Simulation summary

crystal, system, theory, remark, result
"solid Sc(C8H16B)(C5HMe4)2 (C8H16B has SMILES [BH2-]1C2CCCC1CCC2, C5HMe4 has SMILES Cc1c(C)c(C)[cH-]c1C)", "molecular crystal, space group P-1, 4 formula units per primitive cell, an ordered model of a disordered crystal", r2SCAN+rVV10//rev-vdW-DF2, the same calculation in rev-vdW-DF2 missed its lab check on differences between like compounds, static sublimation energy (no vibrations) 150.1 kJ/mol; sublimation enthalpy at 298 K (estimated as the static energy minus 2RT) 145.1 kJ/mol
solid In(C10H18NO2)2Cl (C10H18NO2 has SMILES CCOCCCN=C(C)C=C(C)[O-]), "molecular crystal, SG P21/c, 4 f.u./primitive cell, hypothetical packing modeled on the Ga analog", r2SCAN+rVV10//rev-vdW-DF2, the same calculation in rev-vdW-DF2 missed its lab check on differences between like compounds, static sublimation energy (no vibrations) 189.7 kJ/mol; sublimation enthalpy at 298 K (estimated as the static energy minus 2RT) 184.8 kJ/mol
solid Ti(C5Me5)(C3H3N2)Cl2 (C3H3N2 has SMILES c1cn[n-]c1), P21/c molecular crystal with 4 formula units in the primitive unit cell, PBE0-D4//rev-vdW-DF2, the same calculation in rev-vdW-DF2 missed its lab check on differences between like compounds, static sublimation energy (no vibrations) 112.9 kJ/mol; sublimation enthalpy at 298 K (estimated as the static energy minus 2RT) 107.9 kJ/mol; D4 dispersion part of the static sublimation energy 110.7 kJ/mol
"solid Ga(C9H19N)(C3HF6O)3 (C9H19N has SMILES CC1(C)CCCC(C)(C)N1, C3HF6O has SMILES [O-]C(C(F)(F)F)C(F)(F)F)", "molecular crystal, SG P21/c, 4 f.u./primitive cell, hypothetical packing modeled on the In analog", r2SCAN-D4//rev-vdW-DF2, the same calculation in rev-vdW-DF2 missed its lab check on differences between like compounds, static sublimation energy (no vibrations) 127.0 kJ/mol; sublimation enthalpy at 298 K (estimated as the static energy minus 2RT) 122.0 kJ/mol; D4 dispersion part of the static sublimation energy 74.7 kJ/mol
solid Nb(C8H9S)5 (C8H9S has SMILES Cc1cccc(C)c1[S-]), "molecular crystal, space group P-1, 2 formula units per primitive cell", r2SCAN+rVV10//rev-vdW-DF2, the same calculation in rev-vdW-DF2 missed its lab check on differences between like compounds, static sublimation energy (no vibrations) 226.5 kJ/mol; sublimation enthalpy at 298 K (estimated as the static energy minus 2RT) 221.5 kJ/mol
solid Ti(C10H18P3)2 (C10H18P3 has SMILES CC(C)(C)c1p[p-]c(C(C)(C)C)p1), "molecular crystal, space group C2221, 2 formula units per primitive cell, an ordered model of a disordered crystal", PBE0-D4//rev-vdW-DF2, the same calculation in rev-vdW-DF2 missed its lab check on differences between like compounds, static sublimation energy (no vibrations) 132.1 kJ/mol; sublimation enthalpy at 298 K (estimated as the static energy minus 2RT) 127.1 kJ/mol; D4 dispersion part of the static sublimation energy 160.2 kJ/mol
solid Al(C9H22N3Si)(Me)2 (C9H22N3Si has SMILES [CH2-][Si](C)(C)C1N(C)CN(C)CN1C), P21/c molecular crystal with 4 formula units in the primitive unit cell, rev-vdW-DF2, this method missed its lab check on differences between like compounds; this functional's sublimation energies depend on the pseudopotentials, static sublimation energy (no vibrations) 113.9 kJ/mol; sublimation enthalpy at 298 K (estimated as the static energy minus 2RT) 108.9 kJ/mol; energy to separate the crystal into unrelaxed molecules 116.0 kJ/mol; energy change of a free molecule on relaxing from its shape in the crystal -2.1 kJ/mol
solid Ti(C14H16Ge) (C14H16Ge has SMILES [CH3][Ge]([CH3])([C]1=CC=CC=C[CH-]1)[c-]1cccc1), "molecular crystal, space group Pnma, 4 formula units per primitive cell", PBE0-D4//rev-vdW-DF2, the same calculation in rev-vdW-DF2 missed its lab check on differences between like compounds, static sublimation energy (no vibrations) 97.7 kJ/mol; sublimation enthalpy at 298 K (estimated as the static energy minus 2RT) 92.8 kJ/mol; D4 dispersion part of the static sublimation energy 101.7 kJ/mol
solid Al(C2H6Se)Cl3 (C2H6Se has SMILES C[Se]C), "molecular crystal, space group Pbcm, 4 formula units per primitive cell", r2SCAN-D4//rev-vdW-DF2, the same calculation in rev-vdW-DF2 missed its lab check on differences between like compounds, static sublimation energy (no vibrations) 88.1 kJ/mol; sublimation enthalpy at 298 K 82.5 kJ/mol; D4 dispersion part of the static sublimation energy 40.5 kJ/mol
solid Cu(C4H2Cl6N3)2 (C4H2Cl6N3 has SMILES N=C(N=C([NH-])C(Cl)(Cl)Cl)C(Cl)(Cl)Cl), "P-1 phase, molecular solid, 1 formula unit in each primitive cell", r2SCAN-D4//rev-vdW-DF2, the same calculation in rev-vdW-DF2 missed its lab check on differences between like compounds, static sublimation energy (no vibrations) 158.0 kJ/mol; sublimation enthalpy at 298 K 153.8 kJ/mol; D4 dispersion part of the static sublimation energy 104.8 kJ/mol
solid Zr(C9H16NO2)2(NEt2)2 (C9H16NO2 has SMILES COCCCN=C(C)C=C(C)[O-]), "molecular crystal, space group C2/c, 2 formula units per primitive cell", rev-vdW-DF2, this method missed its lab check on differences between like compounds; this functional's sublimation energies depend on the pseudopotentials, static sublimation energy (no vibrations) 160.4 kJ/mol; sublimation enthalpy at 298 K (estimated as the static energy minus 2RT) 155.4 kJ/mol; energy to separate the crystal into unrelaxed molecules 169.9 kJ/mol; energy change of a free molecule on relaxing from its shape in the crystal -9.5 kJ/mol
solid Hf(C16H36N4P2)(Me)2 (C16H36N4P2 has SMILES CC(C)(C)[N-]P1N(C(C)(C)C)P([N-]C(C)(C)C)N1C(C)(C)C), "molecular crystal, space group P212121, 4 formula units per primitive cell, an ordered model of a disordered crystal", r2SCAN+rVV10//rev-vdW-DF2, the same calculation in rev-vdW-DF2 missed its lab check on differences between like compounds, static sublimation energy (no vibrations) 131.6 kJ/mol; sublimation enthalpy at 298 K (estimated as the static energy minus 2RT) 126.6 kJ/mol
solid Ni(hfac)2(thf)2, P42/mnm molecular crystal with 2 formula units in the primitive unit cell, r2SCAN-D4//rev-vdW-DF2, the same calculation in rev-vdW-DF2 missed its lab check on differences between like compounds, static sublimation energy (no vibrations) 108.1 kJ/mol; sublimation enthalpy at 298 K (estimated as the static energy minus 2RT) 103.2 kJ/mol; D4 dispersion part of the static sublimation energy 80.1 kJ/mol
solid In(Me)3, "molecular crystal, space group R3", r2SCAN+rVV10//rev-vdW-DF2, the same calculation in rev-vdW-DF2 missed its lab check on differences between like compounds, static sublimation energy (no vibrations) 78.6 kJ/mol; sublimation enthalpy at 298 K 70.7 kJ/mol
solid Hf(C11H19O4)2(NEt2)2 (C11H19O4 has SMILES CC(C)(C)OC(=O)C=C([O-])OC(C)(C)C), "molecular solid, space group P-1, 4 f.u. per primitive cell, ordered approximation to the disordered crystal", r2SCAN+rVV10//rev-vdW-DF2, the same calculation in rev-vdW-DF2 missed its lab check on differences between like compounds, static sublimation energy (no vibrations) 177.7 kJ/mol; sublimation enthalpy at 298 K (estimated as the static energy minus 2RT) 172.7 kJ/mol
the sublimation Zr2(NMe2)8(s) → Zr2(NMe2)8(g), "molecular crystal, space group C2/c, 2 formula units per primitive cell, hypothetical packing copied from the Hf analogue", PBE0-D4//rev-vdW-DF2, the same calculation in rev-vdW-DF2 missed its lab check on differences between like compounds, static sublimation energy (no vibrations) 112.9 kJ/mol; sublimation enthalpy at 298 K 109.9 kJ/mol; D4 dispersion part of the static sublimation energy 132.4 kJ/mol
solid Cu(C7H10F6NO2)2 (C7H10F6NO2 has SMILES COCCNCC([O-])(C(F)(F)F)C(F)(F)F), "molecular crystal, space group P-1, 3 formula units per primitive cell", r2SCAN-D4//rev-vdW-DF2, the same calculation in rev-vdW-DF2 missed its lab check on differences between like compounds, static sublimation energy (no vibrations) 150.0 kJ/mol; sublimation enthalpy at 298 K 144.5 kJ/mol; D4 dispersion part of the static sublimation energy 74.2 kJ/mol
sublimation Al2(C2H6NO)2(Et)4(s) → Al2(C2H6NO)2(Et)4(g) (C2H6NO has SMILES NCC[O-]), P21/c molecular crystal with 2 formula units in the primitive unit cell, r2SCAN+rVV10//rev-vdW-DF2, the same calculation in rev-vdW-DF2 missed its lab check on differences between like compounds, static sublimation energy (no vibrations) 162.4 kJ/mol; sublimation enthalpy at 298 K 157.8 kJ/mol
solid Co(C8H8)(C5H5) (C8H8 has SMILES C1=CC=CC=CC=C1), P21/c molecular crystal with 4 formula units in the primitive unit cell, rev-vdW-DF2, this method missed its lab check on differences between like compounds; this functional's sublimation energies depend on the pseudopotentials, static sublimation energy (no vibrations) 97.5 kJ/mol; sublimation enthalpy at 298 K (estimated as the static energy minus 2RT) 92.5 kJ/mol; energy to separate the crystal into unrelaxed molecules 98.3 kJ/mol; energy change of a free molecule on relaxing from its shape in the crystal -0.8 kJ/mol
sublimation 1/4 Zn4(C5H9O)4(Et)4(s) → ZnC7H14O(g) (C5H9O has SMILES [O-]C1CCCC1), "molecular crystal, P21, Z = 2 (primitive cell)", PBE0-D4//rev-vdW-DF2, the same calculation in rev-vdW-DF2 missed its lab check on differences between like compounds, static sublimation energy (no vibrations) 168.7 kJ/mol; sublimation enthalpy at 298 K (estimated as the static energy minus 2RT) 163.7 kJ/mol
solid Zr(C17H16)(Me)2 (C17H16 has SMILES CC(C)(c1ccc[cH-]1)c1cc[c-]2ccccc12), P-1 molecular crystal with 2 formula units in the primitive unit cell, PBE0-D4//rev-vdW-DF2, the same calculation in rev-vdW-DF2 missed its lab check on differences between like compounds, static sublimation energy (no vibrations) 108.5 kJ/mol; sublimation enthalpy at 298 K (estimated as the static energy minus 2RT) 103.5 kJ/mol; D4 dispersion part of the static sublimation energy 114.4 kJ/mol
solid Ti(C5H12N3)2(C5H5)Cl (C5H12N3 has SMILES CN(C)C(=[N-])N(C)C), "molecular crystal, space group P21/c, 4 formula units per primitive cell", r2SCAN+rVV10//rev-vdW-DF2, the same calculation in rev-vdW-DF2 missed its lab check on differences between like compounds, static sublimation energy (no vibrations) 174.0 kJ/mol; sublimation enthalpy at 298 K (estimated as the static energy minus 2RT) 169.1 kJ/mol
solid La(diglyme)(hfac)3, "P21/c molecular crystal, 4 f.u. per primitive unit cell, hypothetical packing using the Pr analogue as template, disorder reduced to one ordered configuration", PBE0-D4//rev-vdW-DF2, the same calculation in rev-vdW-DF2 missed its lab check on differences between like compounds, static sublimation energy (no vibrations) 131.4 kJ/mol; sublimation enthalpy at 298 K (estimated as the static energy minus 2RT) 126.4 kJ/mol; D4 dispersion part of the static sublimation energy 142.6 kJ/mol
solid In(C7H11N2)(Me)2 (C7H11N2 has SMILES CN(C)Cc1ccc[n-]1), "molecular crystal, SG P21/c, 4 f.u./primitive cell, hypothetical packing modeled on the Al analog", r2SCAN-D4//rev-vdW-DF2, "the same calculation in rev-vdW-DF2 missed its lab check on differences between like compounds; the real compound may be bridged, and far less volatile", static sublimation energy (no vibrations) 97.6 kJ/mol; sublimation enthalpy at 298 K (estimated as the static energy minus 2RT) 92.6 kJ/mol; D4 dispersion part of the static sublimation energy 52.5 kJ/mol
solid In(C7H14NOS)3 (C7H14NOS has SMILES CC(C)N(C(=O)[S-])C(C)C), P-1 molecular crystal with 2 formula units in the primitive unit cell, PBE0-D4//rev-vdW-DF2, the same calculation in rev-vdW-DF2 missed its lab check on differences between like compounds, static sublimation energy (no vibrations) 165.2 kJ/mol; sublimation enthalpy at 298 K 161.8 kJ/mol; D4 dispersion part of the static sublimation energy 182.2 kJ/mol
solid Zr(C9H13)(C5H5)Cl2 (C9H13 has SMILES CCCCc1ccc[cH-]1), "molecular crystal, space group Pna21, 4 formula units per primitive cell", r2SCAN-D4//rev-vdW-DF2, the same calculation in rev-vdW-DF2 missed its lab check on differences between like compounds, static sublimation energy (no vibrations) 111.0 kJ/mol; sublimation enthalpy at 298 K (estimated as the static energy minus 2RT) 106.1 kJ/mol; D4 dispersion part of the static sublimation energy 62.1 kJ/mol
solid W(iPr-guan)(C3H7N)Cl3 (C3H7N has SMILES CC(C)[N-2]), "molecular solid, space group P-1, 2 f.u. per primitive cell, ordered approximation to the disordered crystal", r2SCAN-D4//rev-vdW-DF2, the same calculation in rev-vdW-DF2 missed its lab check on differences between like compounds, static sublimation energy (no vibrations) 127.1 kJ/mol; sublimation enthalpy at 298 K (estimated as the static energy minus 2RT) 122.1 kJ/mol; D4 dispersion part of the static sublimation energy 72.8 kJ/mol
sublimation 1/2 Cu2(C10H21N2)2(s) → CuC10H21N2(g) (C10H21N2 has SMILES CCC(C)N=C(C)[N-]C(C)CC), "molecular solid, space group C2/c, 2 f.u. per primitive cell, ordered approximation to the disordered crystal", PBE0-D4//rev-vdW-DF2, "the same calculation in rev-vdW-DF2 missed its lab check on differences between like compounds; the crystal's structure is less sure, from a coarse mesh", static sublimation energy (no vibrations) 273.7 kJ/mol; sublimation enthalpy at 298 K 268.0 kJ/mol
solid Y(C2H12B2N)3(thf) (C2H12B2N has SMILES [BH3-][N+]([BH3-])(C)C), "molecular crystal, space group Pca21, 8 formula units per primitive cell", rev-vdW-DF2, this method missed its lab check on differences between like compounds; this functional's sublimation energies depend on the pseudopotentials, static sublimation energy (no vibrations) 141.7 kJ/mol; sublimation enthalpy at 298 K (estimated as the static energy minus 2RT) 136.7 kJ/mol; energy to separate the crystal into unrelaxed molecules 147.8 kJ/mol; energy change of a free molecule on relaxing from its shape in the crystal -6.1 kJ/mol
sublimation 1/2 Ga2(NEt2)2(tBu)2Cl2(s) → GaC8ClH19N(g), "P-1 phase, molecular solid, 1 formula unit in each primitive cell", r2SCAN-D4//rev-vdW-DF2, the same calculation in rev-vdW-DF2 missed its lab check on differences between like compounds, static sublimation energy (no vibrations) 170.4 kJ/mol; sublimation enthalpy at 298 K 164.7 kJ/mol
solid Sn(C8H15N2)2 (C8H15N2 has SMILES CC(C)(C)N=C1CCC[N-]1), "molecular crystal, space group P21/c, 4 formula units per primitive cell", r2SCAN-D4//rev-vdW-DF2, the same calculation in rev-vdW-DF2 missed its lab check on differences between like compounds, static sublimation energy (no vibrations) 112.6 kJ/mol; sublimation enthalpy at 298 K (estimated as the static energy minus 2RT) 107.7 kJ/mol; D4 dispersion part of the static sublimation energy 80.0 kJ/mol
sublimation 1/2 Zn2(C5H11N2)4(s) → ZnC10H22N4(g) (C5H11N2 has SMILES C=C(C)[N-]N(C)C), "molecular crystal, P21, Z = 2 (primitive cell)", rev-vdW-DF2, this method missed its lab check on differences between like compounds; this functional's sublimation energies depend on the pseudopotentials, static sublimation energy (no vibrations) 147.5 kJ/mol; sublimation enthalpy at 298 K (estimated as the static energy minus 2RT) 142.5 kJ/mol